Crystal & Symmetry & System & Functional & Remark & Fermi velocity averaged over the Fermi surface [×10⁵ m/s] \\
\hline
Na3Cu4S4 & Pbam, #55 & r2SCAN structure, axes c < a < b & HSE06 & - & 5.60 \\
Ca5Si3 & I4/mcm, #140 & r2SCAN structure & HSE06 & the structure isn't fully relaxed; its Fermi surface is small, so slight doping could change this greatly & 2.58 \\
ZrPtGa & P-62c, #190 & r2SCAN structure & r²SCAN+SOC & - & 2.64 \\
CsCl-type ScPd & - & r2SCAN structure & r²SCAN+SOC & - & 7.29 \\
TaNi2Te3 & P21/m, #11 & r2SCAN structure, axes b < a < c & r²SCAN+SOC & without dispersion, so weakly bound layers or chains may lie too far apart & 3.10 \\
Re2P & Pnma, #62 & r2SCAN structure, axes b < a < c & r2SCAN & - & 5.09 \\
Y3Ni6Al2 & Im-3m & r2SCAN structure & PBEsol & - & 2.57 \\
Ti2InC MAX phase & - & r2SCAN structure & r2SCAN & - & 5.31 \\
NbCoSi & Pnma, #62 & r2SCAN structure, axes b < a < c & PBEsol & - & 2.21 \\
LaCuSi & P63/mmc, #194 & r2SCAN structure & r2SCAN & - & 4.45 \\
Zr5Pb3Te & P63/mcm, #193 & r2SCAN structure & PBEsol & - & 3.58 \\
YNiAl4 & Cmcm, #63 & r2SCAN structure, axes a < c < b & PBEsol & - & 6.06 \\
Ba2Cd3Bi4 & Cmce & r2SCAN structure, axes a < c < b & PBEsol & without dispersion, so weakly bound layers or chains may lie too far apart & 5.88 \\
α-Ta3Ge & - & r2SCAN structure & LAK & - & 1.94 \\
B2 TiOs & - & r2SCAN structure & LAK & - & 7.45 \\
YMgPd & P-62m, #189 & r2SCAN structure & PBEsol & - & 3.54 \\
Ba7Al4Ge9 & Fmm2, #42 & r2SCAN structure, axes c < a < b & r2SCAN & - & 3.09 \\
NaAg2 & Fd-3m, #227 & r2SCAN structure & LAK & - & 10.8 \\
Li2AuIn & F-43m, #216 & r2SCAN structure & r²SCAN+SOC & - & 11.2 \\
BaTl4 & C2/m, #12 & r2SCAN structure, axes b < c < a & r²SCAN+SOC & - & 4.97 \\
SrPdAs & P63/mmc, #194 & r2SCAN structure & PBEsol & - & 6.54 \\
YRh3 & P63/mmc, #194 & r2SCAN structure & HSE06 & - & 5.28 \\
LaI & P63/mmc & r2SCAN structure & r2SCAN & the structure isn't fully relaxed; without dispersion, so weakly bound layers or chains may lie too far apart & 4.78 \\
LaNiC2 & Amm2 & r2SCAN structure, axes a < b < c & HSE06 & - & 4.35 \\